DFT results

Q: What does HISS give for an O vacancy plus H close to the interface between monoclinic-phase HfO2(001) and amorphous SiO2 (defect depth 0.7 Å from interface 1, host m-HfO2) (remark: one site in one model; a metastable level in HSE06; the passivant doesn't stay bonded at the defect; a nearby site is lower; a lower state of another sort isn't counted; includes a wider rearrangement of the stack; its depth differs with its charge; the same calculation in HSE06 missed its lab check)?
A: The ε(+3/+2) − E_VBM (monoclinic HfO2) is 5.73 eV.